First-principles data

Within RPBE, Pd₃Au/Pd(111) under +1.5% strain at 120 °C is found to have a d-band center of -1.64 eV and a minimum energy change for swapping with a second-layer atom of 0.34 eV.